Calculated properties

Task: estimate the RPBE + transition-state theory with r2SCAN vibrations result for silicon-on-zirconium-site plus zirconium monovacancy pair in Zr2Si (I4/mcm, tetragonal) (remark: the same calculation in r2SCAN missed its lab check on diffusion in compounds; its lowest form is Si vacancy plus 2 × Si on Zr's site; a lower path may exist).
Answer: log10 of the defect's own diffusion coefficient in cm²/s at 300 °C (along c) -14.9

Q: What does r²SCAN give for an O atom (bonded to 4 In; 2.61 Å from the defect) at an O vacancy holding two H (charge 0; as two H on metals; the missing O was bonded to 3 In; nearest metals In at 2.0 Å, In at 2.4 Å, In at 2.5 Å, In at 2.6 Å and In at 3.1 Å) in amorphous In-Ga-Zn-O (In:Ga:Zn = 5:1:6) (remark: not checked against measurements; a learned potential made the glass; includes a lasting rearrangement of the glass; with the core hole its sign may differ)?
A: The initial-state O 1s binding-energy shift (relative to its element's mean in the defect-free film) is 0.15 eV and the initial-state O 1s binding-energy shift (relative to the same atom without the defect) is 0.14 eV.

Q: What does rev-vdW-DF2//r2SCAN+rVV10 give for atomic H adsorbed on amorphous Si2N2O with 1.7 NH2, 3.4 OH and 3.4 NH per nm² (coverage 0.85 per nm²) (remark: not checked against measurements; one small patch, and a learned potential made the glass; the surface is metastable, as it has a lower form)?
A: The adsorption energy (negative if bound) is -0.19 eV and the adsorption energy (against half a free H2 molecule) is 2.24 eV.

Q: What does HSE06-D3(BJ)//r2SCAN+rVV10 give for the reaction Ru(EtCp)* + H2 → RuH* + EtCpH on AlN(0001), with NH2 on three in four of the top Al atoms and NH3 on the rest, carrying the product of N-H* + Ru(EtCp)2 → N-Ru(EtCp)* + EtCpH (1.00 nm² cell) (remark: not checked against measurements; a higher saddle may lie on the way; the polar slab has an unscreened field; the precursor's own reaction is doubtful; the reference surface relaxed to a lower form)?
A: The activation barrier (from the adsorbed state) is 1.57 eV and the transition-state energy (relative to the separated reactants) is 1.49 eV.

Task: estimate the rev-vdW-DF2 result for the loss of one H atom from adsorbed CH2CHCH to the Ir(111) surface, leaving CH2CHC* and H* (remark: not checked against measurements).
Answer: reaction energy (each species adsorbed separately) -0.20 eV

Task: estimate the RPBE on rescaled r2SCAN geometries result for an isolated [100] nanowire with a diameter of 0.44 nm, made of W (Im-3m, cubic) (3 atoms per repeat) (remark: not checked against measurements).
Answer: excess energy over the bulk crystal (0 K) 3.038 eV/atom and excess energy per nominal surface area (0 K) 3.29 J/m²

Q: What does RPBE give for the hcp Ru(0001) / 12.3 F atoms per nm² / hcp Ru(0001) junction (listed from the bottom up, close-packed rows parallel) (remark: the same calculation in r2SCAN missed its lab check; an idealized interface)?
A: The work of separation (at the weakest cut) is 0.78 J/m².

Q: What does RPBE on rescaled r2SCAN geometries give for an isolated [2-1-10] nanowire with a diameter of 0.6 nm, made of WC (P-6m2, hexagonal) (8 atoms per repeat, as W4C4) (remark: not checked against measurements)?
A: The excess energy over the bulk crystal (0 K) is 1.537 eV/atom and the excess energy per nominal surface area (0 K) is 3.51 J/m².

Q: What does rev-vdW-DF2//r2SCAN+rVV10 give for the reaction O(surface) + 2 HF(g) → 2 F(surface) + H2O(g) on initially bare anatase TiO2(101), after replacing 3.4 O per nm² by 2 F each (1.16 nm² cell) (remark: not checked against measurements)?
A: The mean reaction energy (from zero up to this coverage) is -1.31 eV and the mean reaction energy (from 2.6 per nm² up to this coverage) is -1.29 eV.

Task: estimate the B2GP-PLYP-D3(BJ)//ωB97X-D3(BJ) result for the electron-induced ion-pair dissociation of gaseous Sb(SiH3)2 into SiH3⁺ and Sb(SiH3)⁻ (remark: not checked against measurements).
Answer: thermochemical threshold energy at 0 K 8.80 eV

Task: estimate the r2SCAN ΔSCF on r2SCAN+rVV10 geometries result for a C atom (in C4F5; bonded to 2 C) of reacted hexafluorobutadiene (split into C4F5 (on Hf and O) and F (on Hf)) on bare monoclinic HfO2(-111) (coverage 0.76 per nm²) (remark: its lab check passed, but had no case like this; other products may be lower).
Answer: core-level C 1s binding energy (from the vacuum level of the adsorbate-free surface, calibrated to one measured line) 290.45 eV

Q: What does PBEsol on r2SCAN geometries give for Mo impurity in TiN (Fm-3m, cubic) (rich limits set by the pure elements or spontaneous vacancies, ignoring other compounds) (remark: not checked against measurements)?
A: The equilibrium activation energy of diffusion as an interstitial, from its most stable site (Ti-rich) is 9.91 eV and the equilibrium activation energy of diffusion as an interstitial, from its most stable site (N-rich) is 12.45 eV.